transfer of the CH3NC(CH2)NCH3 ligand from adsorbed Ru(CH3NC(CH2)NCH3) to the Ru(10-11) surface, giving Ru* and CH3NC(CH2)NCH3*
functional: RPBE//rev-vdW-DF2
remark: this method puts whole depositions too far uphill
energy change of the surface reaction, each species adsorbed on its own: -0.09 eV

reaction TiCp2* + H* → Ti(Cp)* + CpH* on N/Ti-terminated TiN(100)
functional: RPBE//rev-vdW-DF2
remark: this method puts whole depositions too far uphill
energy change of the surface reaction, each species adsorbed on its own: 0.11 eV

amorphous SiO2 with 4.1 OH per nm², reaction O-H* + Hf(MeCp)2Me2 → O-Hf(MeCp)2Me* + CH4 (Hf(MeCp)2Me2 = dimethylbis(methylcyclopentadienyl)hafnium) at a full inhibitor layer of (dimethylamino)trimethylsilane (bound by SiMe3(NMe2) + H* → SiC3H9* + C2H7N; 2.8 per nm²), 1.45 nm² cell
functional: ωB97M-V//r2SCAN+rVV10
remark: not checked against measurements; a spectator ligand has slipped on or left its metal; one patch of a glass that a learned potential made; the slab has a lower form
reaction energy to the adsorbed products, relative to the separated reactants: 0.67 eV
overall energy change of reaction from isolated reactants to isolated products: 0.44 eV

amorphous WO3, OH coverage 4.1 nm⁻² (native WOx model), reaction O-H* + MoCl5 → O-MoCl4* + HCl at a full inhibitor layer of bis(dimethylamino)dimethylsilane (bound by SiMe2(NMe2)2 + 2 H* → SiC4H13N* + C2H7N; 2.0 per nm²), less one molecule per cell,, 1.46 nm² periodic slab model
functional: optB88-vdW//r2SCAN+rVV10
remark: not checked against measurements; a product has no bond to the surface, and might desorb; a surface atom is drawn up, over an unknown barrier; one patch of a glass that a learned potential made
reaction energy to the adsorbed products, relative to the separated reactants: -1.68 eV
overall energy change of reaction from isolated reactants to isolated products: -1.39 eV

C2H4* → CH2CH* + H* on Mo(111)
functional: r2SCAN+rVV10//rev-vdW-DF2
remark: not checked against measurements
energy change of the surface reaction, each species adsorbed on its own: -0.12 eV

otherwise clean (001) surface of GaAs in the β2(2×4) structure, reaction H* + H* → H2(g) (recombinative desorption) at a threefold atom at the trench's edge and the dimer atom that it bears (Ga-H and As-H), 2.55 nm² simulation cell
functional: r2SCAN+rVV10
remark: not checked against measurements
E_rxn to fully separated products: 0.30 eV
reaction energy with products still adsorbed: 0.23 eV
desorption energy of the gaseous product: 0.07 eV

reaction CCHCH(O)CH2CC* + O* → CCCH2CH(O)CC* + OH* on the W(110) surface
functional: RPBE//rev-vdW-DF2
remark: not checked against measurements
energy change of the surface reaction, each species adsorbed on its own: 1.15 eV

surface reaction Al(CH3)2ClF* → Al(CH3)2Cl* + F* on the Al-terminated γ-TiAl(110) surface
functional: r2SCAN+rVV10//rev-vdW-DF2
remark: this method puts whole depositions too far uphill; the slab's lower magnetic state isn't used
energy change of the surface reaction, each species adsorbed on its own: 0.36 eV

CH3CH2CH3* → CH3CH2CH2* + H* on Ni(111)
functional: RPBE//rev-vdW-DF2
remark: not checked against measurements
energy change of the surface reaction, each species adsorbed on its own: 0.66 eV

the reaction SiHF3* → SiHF2* + F* on Si-terminated C54-TiSi2(111)
functional: r2SCAN+rVV10//rev-vdW-DF2
remark: not checked against measurements; a pose with a barely broken bond is lower
energy change of the surface reaction, each species adsorbed on its own: 0.15 eV

H atom transfer from adsorbed CH2CH to the Si-terminated CoSi2(111) surface, leaving CH2C*
functional: optB88-vdW//rev-vdW-DF2
remark: not checked against measurements
energy change of the surface reaction, each species adsorbed on its own: 0.66 eV

surface reaction SiH2N(CH3)2_ads → N(CH3)2_ads + SiH2_ads on tetragonal WSi2(112), Si termination
functional: r2SCAN+rVV10//rev-vdW-DF2
remark: not checked against measurements
energy change of the surface reaction, each species adsorbed on its own: 0.02 eV

reaction Co(iPr-dad)2* → Co(iPr-dad)* + iPr-dad* on Al/Co-terminated CoAl(110), iPr-dad: 1,4-diisopropyl-1,4-diazabutadiene
functional: rev-vdW-DF2
remark: this method puts whole depositions too far uphill
energy change of the surface reaction, each species adsorbed on its own: -2.40 eV

acac(ads) + H2O2(ads) → Hacac(ads) + OOH(ads) on Ir(111), Hacac: acetylacetone (enol), acac: acetylacetonate
functional: optB88-vdW//rev-vdW-DF2
remark: not checked against measurements
energy change of the surface reaction, each species adsorbed on its own: 0.05 eV

NH2* + O* → NH* + OH* on Al-terminated RuAl(100)
functional: rev-vdW-DF2
remark: not checked against measurements
energy change of the surface reaction, each species adsorbed on its own: 0.59 eV

amorphous HfO2 with 6.7 OH/nm², reaction [C2H3O2]* + HfCp2Cl2 → Cl* + [C2H3O2]Hf(C5H5)2Cl* (HfCp2Cl2 = dichlorobis(cyclopentadienyl)hafnium) at a full inhibitor layer of acetic acid (bound by AcOH + OH* → C2H3O2* + H2O; 6.7 per nm²), 1.19 nm² periodic slab model
functional: rev-vdW-DF2//r2SCAN+rVV10
remark: not checked against measurements; in the adsorbed product the ligand only bridges to the surface; one patch of a glass that a learned potential made
reaction energy to the adsorbed products, relative to the separated reactants: 0.39 eV